Simulation summary

Compound  Space group  System  Method  Remark  Result
tetragonal Ta₂CrWN₂  P4mm  -  r2SCAN meta-GGA  -  average volume per atom 11.7 Å^3/atom
Hf₄S₇Se  -  neutral sulfur vacancy defect (Vac_S) (site 4 of 7) in a sheet, 36-atom host supercell  r2SCAN meta-GGA  doubtful  work function 4.87 eV
monoclinic CoAu₅In₄  Cm  (010) surface plane, 8.8 Å thick film  DFT (PBEsol)  -  density of electronic states g(E) within roughly 0.2 eV on either side of the Fermi level 0.595 states/eV per atom; degree of spin polarisation around E_F -29.28 %; maximum local spin moment 1.165 μB
HfSe3  P21/m  sheet, 1 layer  r2SCAN+D3(BJ)  -  E_vac − E_CBM 4.82 eV
CaRuO3  R-3c  -  r2SCAN meta-GGA  doubtful  bulk modulus 196 GPa
TiAg8  I4/mmm  -  PET-OMat-S (machine-learned potential)  -  elastic stiffness c44 39.45 GPa; Γ-point frequency of the computational cell's topmost phonon branch 188.8 cm^-1; Poisson's ratio (Voigt–Reuss–Hill average) 0.370; longitudinal sound speed in the polycrystalline material 3.619 km/s; isotropic aggregate V_S 1.642 km/s; elastic-constant Debye temperature T_D 211.1 K
LaScGa6  P4/mmm  neutral Sc vacancy, 32-atom cell, from the pure elements  r2SCAN+SOC  -  defect formation energy 2.59 eV
HgWO4  C2/c  Zn substituting for Hg, 1 in 4  HSE06 hybrid DFT  doubtful: it includes the strain energy of another functional's geometry  substitutional energy -1.91 eV
Nb6Mn5Ru  Immm  (001) surface, 6.5 Å film  PET-OMat-S (machine-learned potential)  -  specific surface energy 2.47 J/m²
orthorhombic rubidium copper trifluoride (RbCuF₃)  Cmmm  strontium dopant on a rubidium site (Sr_Rb), 1 in every 6 substituted  r2SCAN+SOC  -  density of electronic states g(E) within roughly 0.4 eV on either side of the Fermi level 0.376 states/eV per atom
rhombohedral Al₂B₅N₅As₂  R3m  phosphorus dopant on a nitrogen site (P_N) (site 4 of 5), 20% P substitution  DFT-LDA  -  density of electronic states g(E) within roughly 0.4 eV on either side of the Fermi level 0.093 states/eV per atom
tetragonal MgCd₄Se₅  I4̄  (100) surface plane, 14.4 Å thick film  HISS  -  calculated energy band gap 1.79 eV
trigonal lithium hexafluorozirconate  -  (101̄1) surface plane, 12.6 Å thick film  r2SCAN meta-GGA  -  ionisation energy 10.22 eV
monoclinic WMo₂Se₃Te₃  Cm  isolated sheet, layer count 2  MS0  -  m_h* (harmonic average over directions) 0.561 m₀
orthorhombic Ni₃Ag₅  Cmmm  -  DFT (PBEsol)  -  enthalpy of formation 0.24 eV per atom
BaRu2O6  P-31m  -  MACE-MPA-0 (machine-learned potential)  -  elastic stiffness c44 22.51 GPa; Poisson's ratio (Voigt–Reuss–Hill average) 0.351